{"compound": "a-Si3N4 surface bearing 4.3 NH2 groups and 4.3 NH groups per nm²", "system": "reaction N-H* + HfCp(NMe2)3 → N-Hf(C5H5)(NMe2)2* + HNMe2 (HfCp(NMe2)3 = (cyclopentadienyl)tris(dimethylamido)hafnium) at a full inhibitor layer of butyltrihydroxysilane (bound by Si(nBu)(OH)3 + NH2* → SiC4H11O3* + NH3; 3.4 per nm²), 1.16 nm² cell, gas at 10 Pa", "method": "transition-state theory on ωB97M-V//r2SCAN+rVV10", "remark": "not checked against measurements; from a constrained structure, not a true saddle; its edge-sharing tetrahedra may be unusually reactive; one patch of a glass that a learned potential made; the slab has a lower form; with estimated vibrations", "common logarithm of the forward reaction rate coefficient (per second, from the adsorbed state) at 250 °C": -54.1}
{"compound": "Si3Ge (P-4m2) with B on 3.12% of the Ge sites (3.8×10²⁰ cm⁻³)", "system": "ordered alloy, periodic array of neutral dopants, at the undoped r2SCAN lattice, no spin-orbit coupling", "method": "r2SCAN", "remark": "the same calculation in HSE06 missed its lab check", "hole optical mass from rigid-band filling of the pure host to the same carrier concentration [m0]": 0.324, "unscreened intraband plasma energy ħω_p of the dopant-free host with the Fermi level rigidly shifted to the same hole density [eV]": 1.27}
{"compound": "amorphous Al3O3N", "system": "reaction Al-N + H2O → Al-OH + H-N of one molecule with one Al-N bond, at one 1.87 Å bond picked for a low transition state, with the attacked Al bonded to 3 O and 1 N, and the leaving N to 4 Al at angles of 87°, 116° and 129° to the bond", "method": "r2SCAN+rVV10", "remark": "this method missed its lab check on reaction energies; a learned potential made the glass; other bonds change too; the search is unsure in glasses with a metal; the attacked bond doesn't fully break", "reaction free energy (25 °C, 1 bar of each gas) [eV]": 0.77, "reaction free energy (400 °C, 1 bar of each gas) [eV]": 1.42, "reaction free energy (900 °C, 1 bar of each gas) [eV]": 2.25}
{"compound": "the asymmetric 44.4° grain boundary (1 -11 5)/(-1 -1 1) (Σ21) in fluorite NiSi2", "method": "r2SCAN + Landauer transport", "remark": "this method missed its lab check on pure metals' clean boundaries", "RA [fΩ m²]": 4.18, "mean electron reflectivity seen from the (1 -11 5) grain [%]": 69.0, "mean electron reflectivity seen from the (-1 -1 1) grain [%]": 70.6, "area-normalized Landauer conductance [×10¹⁵ S/m²]": 0.1669}